{"compound": "CaRh2", "space_group": "Fd-3m", "system": "platinum replacing rhodium, 1 in 16", "method": "DFT (PBE)", "density of states N(E) averaged over approximately E_F ± 0.4 eV [states/eV per atom]": 0.985}
{"compound": "Fe2PtNi", "space_group": "C2/m", "system": "(010) surface, 8.0 Å film", "method": "PET-OMat-S (machine-learned potential)", "surface energy [J/m2]": 2.15}